DFT results

P-4m2 InGaSb2(100) [zincblende (110)] deposited on Pnma GeS(001) by r²SCAN+rVV10 → work of separation 0.34 J/m², shortest distance across 2.61 Å, interface dipole -0.04 eV
I4/mmm Na3PaF8(110) deposited on F-43m AlSb(110) by r²SCAN+rVV10 → work of separation 0.63 J/m², shortest distance across 1.72 Å, interface dipole -0.53 eV
Fm-3m PbS(111) deposited on P-3m1 La2O2S(0001) by r²SCAN+rVV10 → work of separation 0.38 J/m², shortest distance across 3.14 Å, interface dipole 0.04 eV
I4/m Nb5Te4(100) deposited on P6/mmm LaGa2(0001) by r²SCAN+rVV10 → work of separation 1.45 J/m², shortest distance across 3.06 Å, contact potential 0.62 eV
Ag(001) bonded to Ta3N5(110) by r²SCAN+rVV10 (remark: this method failed its lab check) → work of separation 1.07 J/m², work of adhesion (at most twice the metal's surface energy) 1.07 J/m², contact angle 100 degrees
I-42d CuAlTe2(110) deposited on F-43m AlSb(110) by r²SCAN+rVV10 → work of separation 1.21 J/m², shortest distance across 2.53 Å, interface dipole 0.03 eV
Imma SiB3(110) on Cmce LaOS(110) by r²SCAN+rVV10 → work of separation 2.75 J/m², shortest distance across 1.46 Å, interface dipole 2.25 eV
Pm-3m NbRh3(100) deposited on Fm-3m TiC(100) by r²SCAN+rVV10 → work of separation 3.81 J/m², shortest distance across 2.06 Å, contact potential 0.28 eV
P-6m2 MoP(0001) deposited on I4mm BaSrTi2O6(100) [perovskite (110)] by r²SCAN+rVV10 (remark: this method failed a lab check: work of separation) → work of separation 1.91 J/m²
Fm-3m MgS(100) deposited on R-3c Al2O3(11-23) by r²SCAN+rVV10 → work of separation 1.41 J/m², shortest distance across 2.01 Å, interface dipole 1.10 eV
C2/m Lu2Si2O7(110) deposited on P42/mnm GeO2(100) by r²SCAN+rVV10 → work of separation 0.55 J/m², shortest distance across 1.92 Å, interface dipole -0.35 eV
F-43m GaAs(110) deposited on I-42d MgSiAs2(110), fit 2 by r²SCAN+rVV10 → work of separation 0.89 J/m², shortest distance across 2.38 Å, interface dipole 0.24 eV
Pm-3m HfRu(111) deposited on P63/mmc Al5C3N(0001) by r²SCAN+rVV10 (remark: this method failed a lab check: work of separation) → work of separation 2.39 J/m²
P-3m1 Sb2Te(0001) on P43212 ZnP2(001) by r²SCAN+rVV10 (remark: this method failed a lab check: work of separation) → work of separation 0.44 J/m²
Fm-3m LaH2(110) deposited on Pm-3m ThRh3(110) by r²SCAN+rVV10 → work of separation 3.70 J/m², shortest distance across 1.69 Å, contact potential -2.48 eV
C2/m NbAs2(20-1) deposited on P63/mmc Ru(10-10) by r²SCAN+rVV10 → work of separation 3.91 J/m², shortest distance across 2.37 Å, contact potential 0.26 eV